Ir(111), with a quarter layer of O in fcc hollows (2×2), C atom (bonded to O and Co, and to O of the surface) of intact adsorbed CoCp(CO)2, coverage 0.98 per nm² by r²SCAN ΔSCF on r²SCAN+rVV10 geometries (remark: not checked against measurements; partly dissociated, with a bond stretched by over 18%; at best metastable, as a reacted form is lower; a bond of the surface opens) => core-level C 1s binding-energy shift (relative to C bonded to O and Co in gaseous CoCp(CO)2, after adding the adsorbate-free surface's work function) -0.92 eV, initial-state part of the C 1s shift (relative to C bonded to O and Co in gaseous CoCp(CO)2, after adding the adsorbate-free surface's work function) 1.58 eV, final-state (screening) part of the C 1s shift (relative to C bonded to O and Co in gaseous CoCp(CO)2, after adding the adsorbate-free surface's work function) -2.50 eV
amorphous SiO2 after drying, with 1.4 free OH/nm² and exposed, strained Si centers, C atom (in C5H7O2; bonded to 3 H and C; C-C 1.48 Å) of reacted acetylacetone (enol) (split into C5H7O2 (on Si) and H (on O)), θ = 0.69 nm⁻² by r²SCAN ΔSCF on r²SCAN+rVV10 geometries (remark: not checked against measurements; one small patch, and a learned potential made the glass; the surface is metastable, as it has a lower form; other products may be lower) => core-level C 1s binding-energy shift (relative to C bonded to 3 H and C in gaseous Hacac, 1.49 Å from its heavy neighbour) 0.59 eV, initial-state part of the C 1s shift (relative to C bonded to 3 H and C in gaseous Hacac, 1.49 Å from its heavy neighbour) 1.26 eV, final-state (screening) part of the C 1s shift (relative to C bonded to 3 H and C in gaseous Hacac, 1.49 Å from its heavy neighbour) -0.67 eV
HfO2(-111) (monoclinic, fluorinated, F coverage 18.3 nm⁻²), C atom (bonded to H and 2 C) of intact adsorbed hexafluoroacetylacetone (enol), θ = 0.76 nm⁻² by r²SCAN ΔSCF on r²SCAN+rVV10 geometries (remark: not checked against measurements; the surface is metastable, as it has a lower form; a bond of the surface opens) => core-level C 1s binding-energy shift (relative to C bonded to H and 2 C in gaseous Hhfac) -0.02 eV, initial-state part of the C 1s shift (relative to C bonded to H and 2 C in gaseous Hhfac) 1.00 eV, final-state (screening) part of the C 1s shift (relative to C bonded to H and 2 C in gaseous Hhfac) -1.02 eV
pristine Ru(0001), C atom (in C3H9Si; bonded to 3 H and Si, and to Ru of the surface; one of 2 alike) of reacted SiHMe3 (split into C3H9Si (on Ru) and H (on Ru)), θ = 0.99 nm⁻² by RPBE ΔSCF on r²SCAN+rVV10 geometries (remark: not checked against measurements; other products may be lower) => core-level C 1s binding-energy shift (relative to C bonded to 3 H and Si in gaseous SiHMe3, after adding the adsorbate-free surface's work function) -1.39 eV
pristine Mo(110), C atom (bonded to 3 H and Si; one of 3 alike) of intact adsorbed SiMe3Cl, θ = 0.89 nm⁻² by PBEsol ΔSCF on r²SCAN+rVV10 geometries (remark: not checked against measurements; at best metastable, as a reacted form is lower) => core-level C 1s binding-energy shift (relative to C bonded to 3 H and Si in gaseous SiMe3Cl, after adding the adsorbate-free surface's work function) -1.06 eV
clean (0001)-oriented α-Al2O3 surface, C atom (in CH3; bonded to 3 H, and to Al of the surface) of reacted AlHMe2 (split into CH3Al (on O), H (on Al) and CH3 (on Al)), θ = 0.73 nm⁻² by PBEsol ΔSCF on r²SCAN+rVV10 geometries (remark: not checked against measurements; other products may be lower) => core-level C 1s binding-energy shift (relative to C bonded to 3 H and Al in gaseous AlHMe2) -1.95 eV
SiO2/4H-SiC structure with polar interfaces, C atom (bonded to 1 H at 1.08 Å and 3 Si at 1.86 to 1.87 Å; bonded to the added H; 3.9 Å into the 4H-SiC from the interface at the Si face (0001) of 4H-SiC) at a Si vacancy with added 4 H (charge 0; 3.2 Å into the 4H-SiC from the interface at the Si face (0001) of 4H-SiC) in a stack by r²SCAN ΔSCF on HSE06 geometries (remark: atoms' shifts narrowly missed their lab check; one small model of the interface) => core-level C 1s binding-energy shift (relative to the mean line inside the 4H-SiC without the defect) 0.03 eV
Si(111), with one H on each top Si atom, C atom (in C5H3F6O2; bonded to 2 C and O) of reacted hexafluoroacetylacetone (enol) (turned into C5H3F6O2 (with H from the slab, on Si)), coverage 0.87 per nm² by r²SCAN ΔSCF on r²SCAN+rVV10 geometries (remark: not checked against measurements; other products may be lower) => core-level C 1s binding-energy shift (relative to C bonded to O and 2 C in gaseous Hhfac, 1.31, 1.36 and 1.52 Å from its heavy neighbours) -2.69 eV, initial-state part of the C 1s shift (relative to C bonded to O and 2 C in gaseous Hhfac, 1.31, 1.36 and 1.52 Å from its heavy neighbours) -1.46 eV, final-state (screening) part of the C 1s shift (relative to C bonded to O and 2 C in gaseous Hhfac, 1.31, 1.36 and 1.52 Å from its heavy neighbours) -1.23 eV
bare β-Si3N4(0001), C atom (bonded to 3 H and Al) of intact adsorbed AlMe2Cl, coverage 0.67 per nm² by r²SCAN ΔSCF on r²SCAN+rVV10 geometries (remark: not checked against measurements; the surface is metastable, as it has a lower form; at best metastable, as a reacted form is lower) => core-level C 1s binding-energy shift (relative to C bonded to 3 H and Al in gaseous AlMe2Cl) 0.22 eV, initial-state part of the C 1s shift (relative to C bonded to 3 H and Al in gaseous AlMe2Cl) 1.30 eV, final-state (screening) part of the C 1s shift (relative to C bonded to 3 H and Al in gaseous AlMe2Cl) -1.08 eV
pristine NiSi(010) in the Pnma setting with b as the smallest lattice parameter, C atom (in C2H5; bonded to 3 H and C) of reacted AlEt3 (split into C4H10Al (on Ni) and C2H5 (on Si)), θ = 0.89 nm⁻² by RPBE ΔSCF on r²SCAN+rVV10 geometries (remark: not checked against measurements; the thin slab distorts; the surface is metastable, as it has a lower form; other products may be lower) => core-level C 1s binding-energy shift (relative to C bonded to 3 H and C in gaseous AlEt3, after adding the adsorbate-free surface's work function) -1.34 eV
pristine Pt(111), C atom (in C9H9O3Ru; bonded to O and Ru) of the adsorbed product of the step Ru(dmbd)(CO)3 → C9H9O3Ru* + H* (Ru(dmbd)(CO)3 dissociates at a C-H bond of one of the diene's methyls; dmbd = 2,3-dimethylbutadiene), θ = 0.94 nm⁻² by r²SCAN ΔSCF on r²SCAN+rVV10 geometries (remark: not checked against measurements; the program warned about the relaxation's electronic state; the product may have lower forms) => core-level C 1s binding-energy shift (relative to C bonded to O and Ru in gaseous Ru(dmbd)(CO)3, after adding the adsorbate-free surface's work function) -0.84 eV, initial-state part of the C 1s shift (relative to C bonded to O and Ru in gaseous Ru(dmbd)(CO)3, after adding the adsorbate-free surface's work function) 1.48 eV, final-state (screening) part of the C 1s shift (relative to C bonded to O and Ru in gaseous Ru(dmbd)(CO)3, after adding the adsorbate-free surface's work function) -2.32 eV